r²SCAN run on IrTlKF6 [P-31c] finished: distance to the next valence band of its spin = 0.03 eV
r²SCAN run on Ca2Al3Si3O13 [P21/m] finished: distance to the next valence band of its spin = 0.02 eV, distance to the valence top of the other spin = 0.11 eV
r²SCAN run on MnMg2N3 [Cmc2_1] finished: distance to the next valence band of its spin = 0.47 eV
r2SCAN+U run on MnP3O9 [Pccn] finished: distance to the next valence band of its spin = 0.05 eV